r2SCAN with half a core hole run on amorphous In-Ga-Zn-O (In:Ga:Zn = 5:1:3), O atom (of a hydroxyl; neighbours In at 2.19 Å (which has 6 O), In at 2.21 Å (6 O), In at 2.44 Å (6 O); H at 0.966 Å; 0.97 Å from the defect) at interstitial H (charge +1; as a hydroxyl; nearest metals Zn at 2.3 Å, In at 2.6 Å, In at 2.7 Å, In at 2.7 Å and Zn at 3.0 Å) (remark: such values missed their lab check; a learned potential made the glass) finished: defect-induced shift of the same atom's O K-edge onset = 2.30 eV, O K-edge XAS spectral centroid relative to that of the same atom in the absence of the defect = 1.46 eV
LAK on r2SCAN geometries run on amorphous In-Ga-Zn-O (In:Ga:Zn = 4:1:1), In atom (neighbours O at 2.07, 2.09, 2.10, 2.19, 2.27 and 2.52 Å; nearest metal Zn at 3.03 Å; 4.99 Å from the defect) at an O vacancy (charge +1; the missing O was bonded to 1 In, 1 Ga and 2 Zn; nearest metals Ga at 1.7 Å, Zn at 2.3 Å, In at 2.4 Å, Zn at 2.5 Å and Zn at 3.3 Å) (remark: a learned potential made the glass; it may ionize in a larger cell; this form is never the stable one in HSE06) finished: N_s↑ − N_s↓ in the atom's PAW sphere = 0.005 electrons, l = 1 projected spin population in the atom's PAW augmentation sphere = 0.003 electrons, d-orbital spin population in the atom's PAW sphere = 0.001 electrons
HSE06 ΔSCF on r2SCAN geometries run on m-ZrO₂, complex of Si on the Zr site and a H interstitial defect, charge -1, atom: O with 3 Zr at 2.08 to 2.13 Å, 2.1 Å from the defect (remark: such values missed their lab check) finished: O 1s core-level shift relative to the same site in the perfect crystal = -0.88 eV, O 1s BE shift referenced to the mean over O sites in the pristine host = -0.63 eV
ωB97M-V//ωB97X-D3(BJ) run on the gas-phase dissociative ionization e⁻ + WOCl4(SMe2) → WOCl4 + Me2S⁺ + 2 e⁻ (remark: not checked against measurements) finished: 0 K thermochemical threshold energy = 9.30 eV
transition-state theory with Eckart tunneling on ωB97M-V//ωB97X-D3(BJ) run on gas-phase reaction Al(CH3CH(CH3)O)(CH3)2 + SiH(NH2)3 → AlH(CH3)2 + Si(NH2)3(OCH(CH3)2), second reactant: a molecular model of a hydride on nitride; surface modeled: silicon nitride (remark: not checked against measurements; overstated, as the saddle lies below the reactants) finished: log10 k at 100 °C (high-pressure limit, k in cm³ molecule⁻¹ s⁻¹) = -16.6, log10 k at 200 °C (high-pressure limit, k in cm³ molecule⁻¹ s⁻¹) = -16.7, log10 k at 300 °C (high-pressure limit, k in cm³ molecule⁻¹ s⁻¹) = -16.7, log10 k at 400 °C (high-pressure limit, k in cm³ molecule⁻¹ s⁻¹) = -16.7
r²SCAN run on Ru [Fm3̄m], cobalt replacing ruthenium at the intrinsic stacking fault on the (111) plane (remark: not checked against measurements) finished: ΔE_seg (site adjacent to the fault plane, nearest position, negative = segregation favored) = 0.098 eV, minimum segregation energy among sites near the fault, negative if attractive = -0.026 eV
r2SCAN+rVV10//rev-vdW-DF2 run on the reaction CH2CH(CH2)O* → CH2CH(CH)O* + H* on Ir(211) (remark: the same calculation in rev-vdW-DF2 missed its lab check) finished: activation energy from the adsorbed reactant = 0.61 eV
PBE0-D3(BJ)/SMD//B3LYP-D4 run on the aqueous cleavage of the Ge-Si bond of GeH(SiH3)(OH)-SiH3 (a cluster model of SiGe) by HF, 3 further explicit waters, etchant at 1 mol/L, associative path (remark: this method missed its lab check) finished: Gibbs free energy of the reactant complex relative to the separated reactants at 25 °C = 11.8 kJ mol⁻¹, Gibbs free energy of the first transition state (Ge-F bond formation and 4 H transfers) relative to the separated reactants at 25 °C = 61.7 kJ mol⁻¹, Gibbs free energy of the intermediate (adduct) relative to the separated reactants at 25 °C = 14.0 kJ mol⁻¹, ΔG(TS2, Ge–Si cleavage + 2 H transfers) vs. separated reactants at 25 °C = 154.8 kJ mol⁻¹, Gibbs free energy of the product complex relative to the separated reactants at 25 °C = 7.4 kJ mol⁻¹
HSE06 on r2SCAN+rVV10 geometries run on polar orthorhombic (Pca21) ZrO₂ with Mg on 6.25% of the cation sites and compensating vacancies on 3.12% of the O sites, stress-free, one quasi-random Zr30Mg2O62 cell, uniform polarization reversal through the tetragonal structure finished: calculated bandgap (at the transition state) = 5.44 eV
r2SCAN+rVV10//rev-vdW-DF2 run on CH₃CHCH₂(a) → CH₂CHCH₂(a) + H(a) on the Mo(321) facet (remark: the same calculation in rev-vdW-DF2 missed its lab check) finished: activation energy from the adsorbed reactant = 0.35 eV, transition-state energy relative to the gas-phase reactant = -1.70 eV
LAK + Boltzmann transport with a constant mean free path run on YRh₂Si [P6₃/mmc], r2SCAN structure (remark: not checked against measurements) finished: three-axis average of the transverse orbital MR at a field-mean free path product of 100 T nm = 5.5 %, three-axis average of the transverse orbital MR at a field-mean free path product of 1000 T nm = 89 %, longitudinal Lorentz-force magnetoresistance Δρ/ρ_0 (three-axis mean, B × mean free path = 100 T nm) = 2.7 %, longitudinal Lorentz-force magnetoresistance Δρ/ρ_0 (three-axis mean, B × mean free path = 1000 T nm) = 27 %
r2SCAN+rVV10 run on hydroxylated monoclinic HfO₂(1̄11) surface (2.3 terminal OH/nm², 2.3 bridging OH/nm²), surface Hf atom (bonded to 6 O, and to F of the adsorbate; 1.6 Å below the adsorbate-free surface's top heavy atom; one of 2 alike) beside intact adsorbed ClF3, coverage 0.76 per nm² (remark: partly dissociated, with a bond stretched by over 18%; at best metastable, as a reacted form is lower) finished: d_min(Hf–O) = 1.99 Å, longest Hf–O bond length = 2.35 Å, interatomic distance of the Hf-F bond (substrate to adsorbate) = 2.09 Å